First-principles data

formula	space group	case	method	net moment [μB/atom]
CdNiO2	Pmmm	keeping the MgNiO2 lattice	PBEsol	0.00